Calculated properties

reaction AlH3(N(CH3)3)* → AlH2(N(CH3)3)* + H* on Al/Ni-terminated NiAl(110) precovered with 1.2 acac per nm², 1.64 nm² cell, acac: acetylacetonate by harmonic transition-state theory on RPBE//rev-vdW-DF2 (remark: may be too fast, as any rise to the separated fragments isn't counted) => log10 k_fwd (s⁻¹) at 200 °C 11.3, log10 k_fwd (s⁻¹) at 300 °C 11.6, log10 k_fwd (s⁻¹) at 400 °C 11.8, base-10 logarithm of the reaction probability per incident gas molecule at 300 °C, if not blocked by the layer 0.0
the reaction (MeCp)* + O* → cyclo[C(CH2)CHCHCHCH]* + OH* on Rh(211) by harmonic transition-state theory on optB88-vdW//rev-vdW-DF2 (remark: the same calculation in rev-vdW-DF2 missed its lab check on barriers) => log10 k_fwd (s⁻¹ per site, unit coverages) at 200 °C 2.2, log10 k_fwd (s⁻¹ per site, unit coverages) at 300 °C 4.0, log10 k_fwd (s⁻¹ per site, unit coverages) at 400 °C 5.2, log10 of the reverse rate constant in s⁻¹ at 300 °C, per site at unit coverages 0.6
CH3C(O)2CHC(CH3)O(a) → CH3C(CH)O(a) + CH3C(O)O(a) on the molybdenum (321) surface by harmonic transition-state theory on rev-vdW-DF2 (remark: this method missed its lab check on barriers) => log10 k_fwd (s⁻¹) at 200 °C 8.8, log10 k_fwd (s⁻¹) at 300 °C 9.6, log10 k_fwd (s⁻¹) at 400 °C 10.1, log10 of the reverse rate constant in s⁻¹ at 300 °C, per site at unit coverages 2.5
bond scission in Si3H8* yielding SiH3SiH2SiH2* + H* on Si-terminated CoSi2(111) after adsorption of an additional 16.1 Si atoms nm⁻², lateral cell area: 1.12 nm² by harmonic transition-state theory on RPBE//rev-vdW-DF2 (remark: the reactant is unbound in this method, so this means little) => log10 k_fwd (s⁻¹) at 200 °C 5.4, log10 k_fwd (s⁻¹) at 300 °C 6.6, log10 k_fwd (s⁻¹) at 400 °C 7.4
reaction CN* → C* + N* on Si-terminated tetragonal WSi2(112) by harmonic transition-state theory on r2SCAN+rVV10//rev-vdW-DF2 (remark: the same calculation in rev-vdW-DF2 missed its lab check on barriers; a much lower path may exist) => log10 k_fwd (s⁻¹) at 200 °C -10.9, log10 k_fwd (s⁻¹) at 300 °C -7.0, log10 k_fwd (s⁻¹) at 400 °C -4.3
the reaction cyclo[C(CHCH3)CHCHCHCH]* + O* → cyclo[C(CHCH2)CHCHCHCH]* + OH* on Ru(0001) by harmonic transition-state theory on RPBE//rev-vdW-DF2 => log10 k_fwd (s⁻¹ per site, unit coverages) at 200 °C -2.9, log10 k_fwd (s⁻¹ per site, unit coverages) at 300 °C -0.1, log10 k_fwd (s⁻¹ per site, unit coverages) at 400 °C 1.8, log10 of the reverse rate constant in s⁻¹ at 300 °C, per site at unit coverages 3.8
CH3CH(CH3)NHCCH* → CH3CH(CH3)NCCH* + H* on Co/Si-terminated CoSi(100) by harmonic transition-state theory on optB88-vdW//rev-vdW-DF2 (remark: the same calculation in rev-vdW-DF2 missed its lab check on barriers) => log10 k_fwd (s⁻¹) at 200 °C 6.0, log10 k_fwd (s⁻¹) at 300 °C 7.2, log10 k_fwd (s⁻¹) at 400 °C 8.1, log10 of the reverse rate constant in s⁻¹ at 300 °C, per site at unit coverages 6.8, log10 of the reaction probability per incident gas molecule at 300 °C 0.0
the reaction CCHCHCHC* → CCHCHCC* + H* on Cu(111) by harmonic transition-state theory on r2SCAN+rVV10//rev-vdW-DF2 (remark: the same calculation in rev-vdW-DF2 missed its lab check on barriers; a much lower path may exist) => log10 k_fwd (s⁻¹) at 200 °C -2.7, log10 k_fwd (s⁻¹) at 300 °C 0.1, log10 k_fwd (s⁻¹) at 400 °C 2.2, log10 of the reverse rate constant in s⁻¹ at 300 °C, per site at unit coverages 2.9
the reaction CH3CCH* → CH3CC* + H* on Si-terminated MnP-type RhSi(011) (axes b < a < c) by harmonic transition-state theory on optB88-vdW//rev-vdW-DF2 (remark: the same calculation in rev-vdW-DF2 missed its lab check on barriers) => log10 k_fwd (s⁻¹) at 200 °C 0.8, log10 k_fwd (s⁻¹) at 300 °C 3.0, log10 k_fwd (s⁻¹) at 400 °C 4.5, log10 of the reverse rate constant in s⁻¹ at 300 °C, per site at unit coverages 7.5, log10 of the reaction probability per incident gas molecule at 300 °C 0.0
surface reaction NH3(ads) + Cl(ads) → NH2(ads) + HCl(ads) on Si-terminated HfSi(210) (lattice parameters b < c < a) by harmonic transition-state theory on r2SCAN+rVV10//rev-vdW-DF2 (remark: the same calculation in rev-vdW-DF2 missed its lab check on barriers; freeing the products takes more than this barrier; a reactant or product has no intact minimum) => log10 k_fwd (s⁻¹ per site, unit coverages) at 200 °C -8.2, log10 k_fwd (s⁻¹ per site, unit coverages) at 300 °C -4.4, log10 k_fwd (s⁻¹ per site, unit coverages) at 400 °C -1.6
splitting of Ti(CH2)Cl3* into TiCl3* and CH2* on the C54-TiSi2(111) surface with silicon as the outermost layer by harmonic transition-state theory on optB88-vdW//rev-vdW-DF2 (remark: the same calculation in rev-vdW-DF2 missed its lab check on barriers) => log10 k_fwd (s⁻¹) at 200 °C 10.0, log10 k_fwd (s⁻¹) at 300 °C 10.4, log10 k_fwd (s⁻¹) at 400 °C 10.7, log10 of the reverse rate constant in s⁻¹ at 300 °C, per site at unit coverages 9.4
SiH3F* dissociation to SiH2F* + H* over the hexagonal MoSi2(10-11) surface with Si termination by harmonic transition-state theory on RPBE//rev-vdW-DF2 (remark: the saddle is mainly another motion than the bond's breaking; the reactant is unbound in this method, so this means little) => log10 k_fwd (s⁻¹) at 200 °C 8.4, log10 k_fwd (s⁻¹) at 300 °C 9.0, log10 k_fwd (s⁻¹) at 400 °C 9.4
cyclo[C(CHCH2)CHCHCHCH]* + * → cyclo[C(CCH2)CHCHCHCH]* + H* on IrAl(110) (Al/Ir-terminated) by harmonic transition-state theory on r2SCAN+rVV10//rev-vdW-DF2 (remark: the same calculation in rev-vdW-DF2 missed its lab check on barriers) => log10 k_fwd (s⁻¹) at 200 °C 3.7, log10 k_fwd (s⁻¹) at 300 °C 5.4, log10 k_fwd (s⁻¹) at 400 °C 6.6, log10 of the reverse rate constant in s⁻¹ at 300 °C, per site at unit coverages 6.9
*SiHBr → *SiH + *Br on Mo3Si(110) (Si-terminated) by harmonic transition-state theory on r2SCAN+rVV10//rev-vdW-DF2 (remark: the same calculation in rev-vdW-DF2 missed its lab check on barriers) => log10 k_fwd (s⁻¹) at 200 °C 9.3, log10 k_fwd (s⁻¹) at 300 °C 10.0, log10 k_fwd (s⁻¹) at 400 °C 10.5, log10 of the reverse rate constant in s⁻¹ at 300 °C, per site at unit coverages 9.1
*CH2CH → *CH2C + *H on theta-CuAl2(001) (Al-terminated) by harmonic transition-state theory on RPBE//rev-vdW-DF2 => log10 k_fwd (s⁻¹) at 200 °C 1.4, log10 k_fwd (s⁻¹) at 300 °C 3.5, log10 k_fwd (s⁻¹) at 400 °C 5.0, log10 of the reverse rate constant in s⁻¹ at 300 °C, per site at unit coverages 9.5
elementary step CHCH(O)CHC* + * → CCHCH(C)O* + H* on Ir(111) by harmonic transition-state theory on optB88-vdW//rev-vdW-DF2 (remark: the same calculation in rev-vdW-DF2 missed its lab check on barriers) => log10 k_fwd (s⁻¹) at 200 °C 6.9, log10 k_fwd (s⁻¹) at 300 °C 8.1, log10 k_fwd (s⁻¹) at 400 °C 8.8, log10 of the reverse rate constant in s⁻¹ at 300 °C, per site at unit coverages 7.6
dissociation step *Co(CO)2(NO) → *Co(CO)(NO) + *CO on the (110) facet of CoAl terminated by both Al and Co by harmonic transition-state theory on optB88-vdW//rev-vdW-DF2 (remark: the same calculation in rev-vdW-DF2 missed its lab check on barriers) => log10 k_fwd (s⁻¹) at 200 °C 9.2, log10 k_fwd (s⁻¹) at 300 °C 9.7, log10 k_fwd (s⁻¹) at 400 °C 10.1, log10 of the reverse rate constant in s⁻¹ at 300 °C, per site at unit coverages 7.1
elementary step CH3CH2CH2CH* + * → CH3CH2CH2C* + H* on Co(0001) by harmonic transition-state theory on rev-vdW-DF2 (remark: this method missed its lab check on barriers) => log10 k_fwd (s⁻¹) at 200 °C 12.9, log10 k_fwd (s⁻¹) at 300 °C 13.0, log10 k_fwd (s⁻¹) at 400 °C 13.0, log10 of the reverse rate constant in s⁻¹ at 300 °C, per site at unit coverages 7.4
reaction of adsorbed SiF with adsorbed H to form adsorbed HF and adsorbed Si on Ni-terminated δ-Ni2Si(100) (unit cell with b < a < c) by harmonic transition-state theory on optB88-vdW//rev-vdW-DF2 (remark: the same calculation in rev-vdW-DF2 missed its lab check on barriers) => log10 k_fwd (s⁻¹ per site, unit coverages) at 200 °C -6.1, log10 k_fwd (s⁻¹ per site, unit coverages) at 300 °C -2.8, log10 k_fwd (s⁻¹ per site, unit coverages) at 400 °C -0.5
reaction Mo((CH3)3CNH)(NH)* → Mo((CH3)3CN)(NH)* + H* on Mo/N-terminated β-Mo2N(001) by harmonic transition-state theory on r2SCAN+rVV10//rev-vdW-DF2 (remark: the same calculation in rev-vdW-DF2 missed its lab check on barriers; the barrier may be too low, as DFT didn't follow the whole path) => log10 k_fwd (s⁻¹) at 200 °C 5.9, log10 k_fwd (s⁻¹) at 300 °C 7.2, log10 k_fwd (s⁻¹) at 400 °C 8.1
the reaction Ta(CH3)3Cl2* + AlCl3* → Ta(CH3)3Cl* + AlCl4* on Al-terminated Al3Ta(110) by harmonic transition-state theory on r2SCAN+rVV10//rev-vdW-DF2 (remark: the same calculation in rev-vdW-DF2 missed its lab check on barriers; an adsorbed state has a lower form, perhaps behind a barrier; the barrier may be too low, as DFT didn't follow the whole path) => log10 k_fwd (s⁻¹ per site, unit coverages) at 200 °C 5.1, log10 k_fwd (s⁻¹ per site, unit coverages) at 300 °C 6.1, log10 k_fwd (s⁻¹ per site, unit coverages) at 400 °C 6.9
the reaction SiH3SiHSiH3* → SiH3SiH* + SiH3* on Si-terminated PtSi(011) (axes b < a < c) by harmonic transition-state theory on RPBE//rev-vdW-DF2 (remark: an earlier saddle may be higher) => log10 k_fwd (s⁻¹) at 200 °C 1.8, log10 k_fwd (s⁻¹) at 300 °C 3.6, log10 k_fwd (s⁻¹) at 400 °C 4.9, log10 of the reverse rate constant in s⁻¹ at 300 °C, per site at unit coverages 1.7
*CNH → *CN + *H on NbSi2(10-12) (Si-terminated) by harmonic transition-state theory on optB88-vdW//rev-vdW-DF2 (remark: the same calculation in rev-vdW-DF2 missed its lab check on barriers; the surface itself rearranges) => log10 k_fwd (s⁻¹) at 200 °C 0.9, log10 k_fwd (s⁻¹) at 300 °C 3.2, log10 k_fwd (s⁻¹) at 400 °C 4.8, log10 of the reverse rate constant in s⁻¹ at 300 °C, per site at unit coverages 3.6
surface reaction Al(CH3CH(CH2)CH3)2Cl(ads) → Al(CH3CH(CH2)CH3)Cl(ads) + CH3CH(CH2)CH3(ads) on γ-TiAl(110) with Al termination by harmonic transition-state theory on optB88-vdW//rev-vdW-DF2 (remark: the same calculation in rev-vdW-DF2 missed its lab check on barriers; no saddle, as the path falls straight to the products) => log10 k_fwd (s⁻¹) at 200 °C 13.0, log10 k_fwd (s⁻¹) at 300 °C 13.1, log10 k_fwd (s⁻¹) at 400 °C 13.1, log10 of the reverse rate constant in s⁻¹ at 300 °C, per site at unit coverages 11.1, log10 of the reaction probability per incident gas molecule at 300 °C 0.0
AlH* dissociation to Al* and H* on the W(110) surface by harmonic transition-state theory on r2SCAN+rVV10//rev-vdW-DF2 (remark: the same calculation in rev-vdW-DF2 missed its lab check on barriers) => log10 k_fwd (s⁻¹) at 200 °C 12.8, log10 k_fwd (s⁻¹) at 300 °C 12.8, log10 k_fwd (s⁻¹) at 400 °C 12.8, log10 of the reverse rate constant in s⁻¹ at 300 °C, per site at unit coverages 9.5
dissociation step *Al(C2H5)3 → *Al(C2H5)2 + *C2H5 on the (110) facet of RhAl terminated by both Al and Rh by harmonic transition-state theory on rev-vdW-DF2 (remark: this method missed its lab check on barriers) => log10 k_fwd (s⁻¹) at 200 °C 10.1, log10 k_fwd (s⁻¹) at 300 °C 10.5, log10 k_fwd (s⁻¹) at 400 °C 10.8, log10 of the reverse rate constant in s⁻¹ at 300 °C, per site at unit coverages 8.5, log10 of the reaction probability per incident gas molecule at 300 °C 0.0
reaction cyclo[C(CH2CH3)CH2CH2CH2CH]* → cyclo[C(CH2CH3)CH2CH2CHCH]* + H* on Ni/Si-terminated NiSi(010) (axes b < a < c) by harmonic transition-state theory on optB88-vdW//rev-vdW-DF2 (remark: the same calculation in rev-vdW-DF2 missed its lab check on barriers) => log10 k_fwd (s⁻¹) at 200 °C 0.8, log10 k_fwd (s⁻¹) at 300 °C 2.9, log10 k_fwd (s⁻¹) at 400 °C 4.4, log10 of the reverse rate constant in s⁻¹ at 300 °C, per site at unit coverages 5.4, log10 of the reaction probability per incident gas molecule at 300 °C -0.1
surface reaction SiH2CH3* → CH3* + SiH2* on the Si termination of TiSi(210) indexed with b < c < a by harmonic transition-state theory on RPBE//rev-vdW-DF2 => log10 k_fwd (s⁻¹) at 200 °C -1.9, log10 k_fwd (s⁻¹) at 300 °C 0.7, log10 k_fwd (s⁻¹) at 400 °C 2.5, log10 of the reverse rate constant in s⁻¹ at 300 °C, per site at unit coverages 8.5
reaction Ta(N(CH3)2)3(NH3)* → Ta(N(CH3)2)3(NH2)* + H* on N-terminated ε-TaN(10-11) by harmonic transition-state theory on RPBE//rev-vdW-DF2 => log10 k_fwd (s⁻¹) at 200 °C 9.5, log10 k_fwd (s⁻¹) at 300 °C 10.1, log10 k_fwd (s⁻¹) at 400 °C 10.6, log10 of the reverse rate constant in s⁻¹ at 300 °C, per site at unit coverages -3.7
reaction SiH2I* → SiHI* + H* on Si-terminated ZrSi2(021) (axes c < a < b) by harmonic transition-state theory on rev-vdW-DF2 (remark: this method missed its lab check on barriers) => log10 k_fwd (s⁻¹) at 200 °C 8.4, log10 k_fwd (s⁻¹) at 300 °C 9.2, log10 k_fwd (s⁻¹) at 400 °C 9.7, log10 of the reverse rate constant in s⁻¹ at 300 °C, per site at unit coverages 5.8
the reaction Ti(CH3CH(CH2)CH3)(CH3)Cl2* + H* → Ti(CH3)Cl2* + CH3CH(CH3)CH3* on Al-terminated Al3Ti(110) by harmonic transition-state theory on r2SCAN+rVV10//rev-vdW-DF2 (remark: the same calculation in rev-vdW-DF2 missed its lab check on barriers) => log10 k_fwd (s⁻¹ per site, unit coverages) at 200 °C 4.0, log10 k_fwd (s⁻¹ per site, unit coverages) at 300 °C 5.7, log10 k_fwd (s⁻¹ per site, unit coverages) at 400 °C 6.8